First-principles data

According to HSE06 on r2SCAN geometries, an O atom (bonded to 3 In at 2.08 to 2.10 Å) in a-In–Ga–Zn–O with cation ratio In:Ga:Zn = 5:1:3 (defect-free, quenched sample 6) (remark: such values missed their lab check; a learned potential made the glass) has a C_Q(¹⁷O) of 4.44 MHz.
According to HSE06 on r2SCAN geometries, an O atom (bonded to 1 In and 3 Zn; to 1 In and 2 Zn without the defect; 3.05 Å from the defect) at interstitial H (charge -1; as H on metal; nearest metals Zn at 1.5 Å, Zn at 1.8 Å, Zn at 1.9 Å, Zn at 2.9 Å and Zn at 3.4 Å) in amorphous In-Ga-Zn oxide (In:Ga:Zn = 2:1:3) (remark: such values missed their lab check; a learned potential made the glass; usually not the lowest form at this charge; includes a lasting rearrangement of the glass) has a C_Q(¹⁷O) of 3.34 MHz.
According to r²SCAN, an O atom (bonded to 2 In, 1 Ga and 1 Zn at 1.87 to 2.26 Å) in a-In–Ga–Zn–O with cation ratio In:Ga:Zn = 10:1:1 (defect-free, quenched sample 7) (remark: such values missed their lab check; a learned potential made the glass) has a C_Q(¹⁷O) of -1.18 MHz and a η_Q of 0.78.
According to LAK on r2SCAN geometries, an O atom (bonded to 1 Ga and 3 Zn; 3.44 Å from the defect) at interstitial H (charge -1; as a hydroxyl; nearest metals Zn at 2.2 Å, Zn at 2.4 Å, Zn at 2.4 Å, Zn at 2.5 Å and Zn at 2.6 Å) in amorphous Ga-Zn-O with Ga:Zn = 1:2 (remark: such values missed their lab check; a learned potential made the glass; metals trap two of the electrons, and in HSE06 such forms are almost never as stable as charge +1; includes a lasting rearrangement of the glass) has a C_Q(¹⁷O) of 2.88 MHz.
According to HSE06 on r2SCAN geometries, an O atom (bonded to 1 In, 1 Ga and 1 Zn; 3.34 Å from the defect) at an O vacancy (charge 0; the missing O was bonded to 1 In, 1 Ga and 2 Zn; nearest metals Zn at 1.8 Å, In at 1.9 Å, Zn at 1.9 Å, Ga at 2.5 Å and Zn at 3.4 Å) in a-In–Ga–Zn–O with cation ratio In:Ga:Zn = 1:1:2 (remark: such values missed their lab check; a learned potential made the glass) has a C_Q(¹⁷O) of 5.80 MHz.
At the r²SCAN level, an O atom (bonded to 1 In, 2 Ga and 1 Zn; 2.77 Å from the defect) at an O vacancy holding one H (charge +1; as H on metal; the missing O was bonded to 1 In and 2 Ga; nearest metals Ga at 1.8 Å, In at 1.9 Å, Ga at 2.8 Å, Ga at 3.3 Å and Ga at 3.4 Å) in a-In–Ga–Zn–O with cation ratio In:Ga:Zn = 2:3:1 (remark: such values missed their lab check; a learned potential made the glass; the sign means little, as η is near 1) shows a C_Q(¹⁷O) of -2.53 MHz and a η_Q of 0.92.
According to HSE06 on r2SCAN geometries, an O atom (bonded to 1 In and 2 Zn; 3.32 Å from the defect) at an O vacancy (charge +2; the missing O was bonded to 4 Zn; nearest metals Zn at 2.3 Å, Zn at 2.4 Å, Zn at 2.4 Å, Zn at 3.3 Å and Zn at 3.4 Å) in a-InGaZnO4 (remark: such values missed their lab check; a learned potential made the glass; the sign means little, as η is near 1) has a C_Q(¹⁷O) of 4.38 MHz.
According to LAK on r2SCAN geometries, an O atom (bonded to 4 In; 3.16 Å from the defect) at an O vacancy holding one H (charge +1; as H on metal; the missing O was bonded to 4 In; nearest metals In at 1.9 Å, In at 2.2 Å, In at 2.2 Å, In at 2.7 Å and In at 3.4 Å) in a-In2O3 (remark: such values missed their lab check; a learned potential made the glass) has a C_Q(¹⁷O) of 2.36 MHz.
At the LAK on r2SCAN geometries level, an O atom (bonded to 2 In and 1 Ga; 3.68 Å from the defect) at an O vacancy holding one H (charge -1; as H on metal; the missing O was bonded to 2 In, 1 Ga and 1 Zn; nearest metals Zn at 2.0 Å, In at 2.2 Å, In at 2.3 Å, Ga at 2.5 Å and Ga at 3.3 Å) in a-In–Ga–Zn–O with cation ratio In:Ga:Zn = 4:1:1 (remark: such values missed their lab check; a learned potential made the glass; it may ionize in a larger cell; metals trap two of the electrons, and in HSE06 such forms are almost never as stable as charge +1) shows a C_Q(¹⁷O) of 4.24 MHz.
At the HSE06 on r2SCAN geometries level, an O atom (bonded to 4 In at 2.13 to 2.31 Å) in amorphous In-Zn-O with In:Zn = 5:1 (defect-free, quenched sample 5) (remark: such values missed their lab check; a learned potential made the glass) shows a C_Q(¹⁷O) of 3.72 MHz.
According to HSE06 on r2SCAN geometries, an O atom (bonded to 4 Ga at 1.88 to 2.08 Å) in amorphous In-Ga-O with In:Ga = 1:2 (defect-free, quenched sample 3) (remark: such values missed their lab check; a learned potential made the glass) has a C_Q(¹⁷O) of -3.11 MHz.
At the HSE06 on r2SCAN geometries level, an O atom (bonded to 2 In and 2 Ga; 2.84 Å from the defect) at interstitial H (charge -1; as H on metal; nearest metals Ga at 1.6 Å, In at 2.3 Å, In at 3.0 Å, Ga at 3.4 Å and In at 3.5 Å) in amorphous In-Ga-O with In:Ga = 3:1 (remark: such values missed their lab check; a learned potential made the glass; usually not the lowest form at this charge; includes a lasting rearrangement of the glass) shows a C_Q(¹⁷O) of -3.10 MHz.
At the LAK on r2SCAN geometries level, an O atom (neighbours Ga at 1.89 Å (which has 4 O), Ga at 1.93 Å (4 O), Ga at 1.94 Å (4 O); 2.34 Å from the defect) at an O vacancy (charge 0; the missing O was bonded to 2 In and 2 Ga; nearest metals In at 2.0 Å, Ga at 2.0 Å, Ga at 2.4 Å, In at 2.9 Å and In at 3.4 Å) in amorphous In-Ga-O with In:Ga = 1:1 (remark: such values missed their lab check; a learned potential made the glass) shows a C_Q(¹⁷O) of 6.22 MHz and a η_Q of 0.31.
At the r²SCAN level, an O atom (bonded to 2 Ga and 1 Zn; 1.60 Å from the defect) at an O vacancy (charge 0; the missing O was bonded to 3 Ga; nearest metals Ga at 1.4 Å, Ga at 2.2 Å, Ga at 2.8 Å, Zn at 3.3 Å and Ga at 3.3 Å) in amorphous Ga-Zn-O with Ga:Zn = 2:1 (remark: such values missed their lab check; a learned potential made the glass) shows a C_Q(¹⁷O) of 5.15 MHz and a η_Q of 0.36.
According to r²SCAN, an O atom (bonded to 3 Ga at 1.88 to 2.00 Å) in amorphous Ga-Zn-O with Ga:Zn = 5:1 (defect-free, quenched sample 8) (remark: such values missed their lab check; a learned potential made the glass) has a C_Q(¹⁷O) of 4.88 MHz and a η_Q of 0.48.
At the LAK on r2SCAN geometries level, an O atom (bonded to 2 In and 1 Zn; 3.38 Å from the defect) at interstitial H (charge -1; as a hydroxyl; nearest metals Ga at 2.6 Å, In at 2.7 Å, In at 2.7 Å, Zn at 2.8 Å and Zn at 2.8 Å) in a-In–Ga–Zn–O with cation ratio In:Ga:Zn = 3:1:2 (remark: such values missed their lab check; a learned potential made the glass; metals trap two of the electrons, and in HSE06 such forms are almost never as stable as charge +1; includes a lasting rearrangement of the glass) shows a C_Q(¹⁷O) of 4.46 MHz.
According to LAK on r2SCAN geometries, an O atom (bonded to 3 Ga; 2.76 Å from the defect) at an O vacancy holding one H (charge +1; as H on metal; the missing O was bonded to 2 Ga and 1 Zn; nearest metals Ga at 1.6 Å, Zn at 2.6 Å, Ga at 2.7 Å, Ga at 2.9 Å and Ga at 3.1 Å) in a-In–Ga–Zn–O with cation ratio In:Ga:Zn = 1:2:1 (remark: such values missed their lab check; a learned potential made the glass) has a C_Q(¹⁷O) of 5.47 MHz.
At the LAK on r2SCAN geometries level, an O atom (bonded to 2 Ga and 1 Zn; 3.90 Å from the defect) at interstitial H (charge -1; as H on metal; nearest metals Zn at 1.7 Å, Zn at 1.7 Å, Zn at 2.8 Å, Zn at 3.1 Å and Ga at 3.2 Å) in amorphous Ga-Zn-O with Ga:Zn = 1:1 (remark: such values missed their lab check; a learned potential made the glass; usually not the lowest form at this charge) shows a C_Q(¹⁷O) of 3.67 MHz.
At the r²SCAN level, an O atom (bonded to 1 In, 2 Ga and 1 Zn at 1.88 to 2.35 Å) in a-In–Ga–Zn–O with cation ratio In:Ga:Zn = 1:4:1 (defect-free, quenched sample 6) (remark: such values missed their lab check; a learned potential made the glass) shows a C_Q(¹⁷O) of 2.19 MHz and a η_Q of 0.78.
At the HSE06 on r2SCAN geometries level, an O atom (bonded to 3 Ga; 3.03 Å from the defect) at an O vacancy holding one H (charge +1; as H on metal; the missing O was bonded to 1 Ga and 3 Zn; nearest metals Ga at 1.8 Å, Zn at 2.1 Å, Zn at 2.6 Å, Zn at 2.8 Å and Ga at 3.2 Å) in amorphous Ga-Zn-O with Ga:Zn = 1:5 (remark: such values missed their lab check; a learned potential made the glass) shows a C_Q(¹⁷O) of 4.62 MHz.
At the r²SCAN level, an O atom (bonded to 3 Ga; 3.71 Å from the defect) at interstitial H (charge +1; as a hydroxyl; nearest metals Ga at 2.3 Å, Ga at 2.6 Å, Ga at 2.8 Å, Ga at 2.8 Å and Ga at 2.8 Å) in amorphous In-Ga oxide (In:Ga = 1:5) (remark: such values missed their lab check; a learned potential made the glass) shows a C_Q(¹⁷O) of 4.87 MHz and a η_Q of 0.51.
At the HSE06 on r2SCAN geometries level, an O atom (bonded to 1 In and 3 Zn; 2.73 Å from the defect) at an O vacancy with one H 2.2 Å away (charge -1; as H on metal; the missing O was bonded to 1 In and 3 Zn; the metals nearest to the vacant site are Zn at 1.6 Å, In at 1.9 Å, Zn at 2.1 Å, Zn at 2.2 Å and Zn at 3.2 Å) in amorphous In-Zn-O with In:Zn = 1:3 (remark: such values missed their lab check; a learned potential made the glass; the structure isn't a minimum in HSE06; it may ionize in a larger cell; metals trap two of the electrons, and in HSE06 such forms are almost never as stable as charge +1) shows a C_Q(¹⁷O) of 2.23 MHz.
At the r²SCAN level, an O atom (bonded to 3 In and 1 Ga; 3.70 Å from the defect) at an O vacancy holding two H (charge +2; as one H on metal and a hydroxyl; the missing O was bonded to 1 In and 2 Ga; nearest metals Ga at 2.0 Å, Ga at 2.1 Å, In at 2.4 Å, In at 3.0 Å and Ga at 3.7 Å) in amorphous In-Ga oxide (In:Ga = 2:1) (remark: such values missed their lab check; a learned potential made the glass) shows a C_Q(¹⁷O) of 1.89 MHz and a η_Q of 0.86.
According to r²SCAN, an O atom (bonded to 3 In and 1 Zn; 3.12 Å from the defect) (the higher in coupling of 2 such) at an O vacancy holding one H (charge -1; as H on metal; the missing O was bonded to 2 In and 2 Zn; nearest metals Zn at 1.8 Å, Zn at 1.9 Å, In at 2.1 Å, In at 2.6 Å and Zn at 3.7 Å) in a-In–Ga–Zn–O with cation ratio In:Ga:Zn = 3:1:1 (remark: such values missed their lab check; a learned potential made the glass; it may ionize in a larger cell; metals trap two of the electrons, and in HSE06 such forms are almost never as stable as charge +1) has a C_Q(¹⁷O) of 1.67 MHz and a η_Q of 0.88.